With PBEsol ΔSCF on r²SCAN+rVV10 geometries, we obtain for an F atom (in F4Mo; bonded to Mo, and to Al of the surface; F-Mo 2.24 Å, F-surface Al 1.78 Å) of reacted MoF6 (split into F4Mo (on Al and N) and 2 × F (on Al)) on clean AlN(10-10) (coverage 1.08 per nm²) (remark: not checked against measurements; other products may be lower) a F 1s binding energy minus that of F bonded to Mo in gaseous MoF6 of -2.72 eV.

Calculations on an F atom (bonded to Si) of intact adsorbed SiF2 on bare C54-TiSi2(001) (coverage 0.64 per nm²) with RPBE ΔSCF on r²SCAN+rVV10 geometries (remark: not checked against measurements; the thin slab distorts; the surface is metastable, as it has a lower form; a bond of the surface opens) yield a ΔBE(F 1s) vs. F bonded to Si in SiF2(g) (adsorbate-free surface work function Φ added) of -3.49 eV.